Simulation summary

1. CaPdZn4 (F-43m): r2SCAN meta-GGA mean ε2 over 800–2500 nm (interband only, no Drude term) 26
2. Tl₄WF₇ (C2/m, #12): r2SCAN+U formation energy -2.10 eV/atom
3. C17H17BrN2 (P-1): r2SCAN+rVV10 formation energy -0.01 eV/atom
4. YBS₃O₁₂ (C2/c, #15): r2SCAN meta-GGA electron effective mass along b 8.1 m₀, electron effective mass m_e* at 2° from the (001) normal 8.8 m₀, conduction-band effective mass at 2° from the a axis 16 m₀
5. Ni₂Pt (P1̄, #2): r2SCAN meta-GGA average volume per atom 12.3 Å3/atom
6. KScCu₂P₂ (P3̄m1, #164): r2SCAN meta-GGA bare conduction-electron plasma energy E_p 2.12 eV, lowest principal unscreened plasma frequency 0.21 eV, lowest plasmon energy 0.71 eV, width of the transparent region above the plasmon frequency 0.44 eV, absorptance averaged over the solar spectrum in the opaque limit 62 %, VLT (10 nm film) 32 %
7. Dy₃WO₆(BO₃) (P6₃, #173): r2SCAN shifted to the HSE06 gap refractive index at 589 nm (E ⊥ c) 2.04, refractive index at 589 nm for light polarized along c 2.08
8. Tl3YBi2Se6 (C2/m): r2SCAN+rVV10 shifted to the HSE06 gap refractive index along the b axis at 589 nm 4.47, n(589 nm) nearly ⊥ bc 4.48, refractive index n for 589 nm light polarised at 4° to the c axis 4.70